Computed values

ScAlN2 in P4/mmm (-2.4% biaxial strain parallel to (100)) was studied in GW (G₀W₀@LDA), where its calculated band gap equals 1.43 eV.
Within PET-OMat-S (machine-learned potential), Ni2Ag3Cu2Ga in Pmmm is found to have a bulk modulus of 124 GPa.
Within r²SCAN, Hf2TaNbC4 in C2/m is found to have a shortest distance from Ta to its first shell of neighbours of 2.243 Å and a longest distance from Ta to its first shell of neighbours of 2.245 Å.
Within optB86b-vdW, ZrTiSi4 in F222 (-1.6% biaxial strain parallel to (010)) is found to have a volume of 15.0 Å³ per atom.